Simulation summary

| Formula | Symmetry | Functional | Closest interatomic contact involving bismuth [Å] |
|---|---|---|---|
| monoclinic BaBiO<sub>3</sub> | C2/m, monoclinic | DFT (PBEsol) | 2.138 |